{"formula": "Co8Fe4SiGe3", "sg": "Pm-3m", "xc": "OFR2", "remark": "doubtful: it includes the strain energy of another functional's geometry", "formation energy referenced to the Fm-3m phases of Co2FeSi and Co2FeGe [meV per atom]": 1.380}
{"formula": "ordered ZrCuGe0.5Si0.5As", "sg": "#115", "case": "neutral As antisite on the Cu site (AsCu) (site 2 of 2), 32-atom cell, from the pure elements", "xc": "DFT (r2SCAN)", "E_f [eV]": 2.86}